Simulation summary

Task: estimate the r²SCAN+rVV10 result for Ni$_{2}$Te$_{4}$Br [C2/m].
Answer: ΔE$_{f}$ -0.18 eV atom⁻¹

Q: What does r²SCAN give for Cd$_{2}$Sn$_{2}$As$_{3}$N [C2]?
A: The ΔE$_{f}$ is -0.05 eV atom⁻¹.